When a complex of a phosphorus dopant on a silicon site and the oxygen self-interstitial in alpha-quartz silica (net magnetization 0 μB (q = +1), 1 μB (q = 0), metastable geometry for q = 0) is calculated with HSE (remark: a lower electronic state was found; one vibration describes it poorly; from an extrapolated curve; such values missed their lab check), the Huang–Rhys factor S for relaxation in charge state 0 from the geometry of charge state +1 is 130.
We ran HISS on an iridium dopant on a zinc site in wurtzite zinc oxide [P63mc] (overall spin moment 2 μB when the defect charge is +1, 3 μB when it is 0) (remark: a lower electronic state was found; one vibration describes it poorly; from an extrapolated curve; such values missed their lab check) and found that its Huang–Rhys factor S for relaxation in charge state 0 from the geometry of charge state +1 is 62.